1. monoclinic hafnium(IV) oxide, W-Ba pair (WHf–BaHf), charge -2, spin 1, about C1 symmetry, nucleus: O with 1 W at 1.97 Å, 1 Hf at 2.01 Å and 1 Ba at 2.56 Å, 1.97 Å from the atom with the most spin: hybrid DFT (HSE06) isotropic ¹⁷O hyperfine coupling a 0.97 MHz, axial ¹⁷O hyperfine coupling b (A∥ = a + 2b) -2.84 MHz, quadrupole coupling eQVzz/h of ¹⁷O -3.18 MHz, field-gradient asymmetry η 0.55, net spin on the atom (in its Voronoi cell) 0.068 electrons, net p spin on the atom (in its PAW sphere) 0.017 electrons
2. alpha-aluminum(III) oxide in R$\bar{3}$c, No. 167, Ga-C pair (GaAl–CO), charge +3, spin 1/2, about C1 symmetry, nucleus: O with 3 Al at 1.84 to 1.96 Å and 1 Ga at 1.91 Å, 2.58 Å from the atom with the most spin: hybrid DFT (HSE06) isotropic ¹⁷O hyperfine coupling a -17.2 MHz, axial ¹⁷O hyperfine coupling b (A∥ = a + 2b) -8.77 MHz, quadrupole coupling eQVzz/h of ¹⁷O 3.19 MHz, field-gradient asymmetry η 0.41, net spin on the atom (in its Voronoi cell) 0.048 electrons, net s spin on the atom (in its PAW sphere) 0.002 electrons
3. monoclinic zirconium(IV) oxide, Zr-site Ga (GaZr), charge 0, spin 1/2, about C1 symmetry, nucleus: O with 1 Ga at 2.16 Å and 2 Zr at 2.28 to 2.29 Å, with the most spin: r2SCAN on HSE06 geometries (remark: a lower, rearranged state exists; in a test radical the isotropic part was over 25% off the all-electron value) isotropic ¹⁷O hyperfine coupling a -95.4 MHz, axial ¹⁷O hyperfine coupling b (A∥ = a + 2b) -119 MHz
4. alpha-quartz SiO2 in P3221, Sn on Si's site next to interstitial Na, charge 0, spin 1/2, about C1 symmetry, nucleus: O with 2 Si at 1.61 to 1.62 Å, 3.46 Å from the atom with the most spin: hybrid DFT (HSE06) isotropic ¹⁷O hyperfine coupling a -14.0 MHz, axial ¹⁷O hyperfine coupling b (A∥ = a + 2b) -1.73 MHz, quadrupole coupling eQVzz/h of ¹⁷O -5.43 MHz, field-gradient asymmetry η 0.22, net spin on the atom (in its Voronoi cell) 0.032 electrons, net s spin on the atom (in its PAW sphere) 0.002 electrons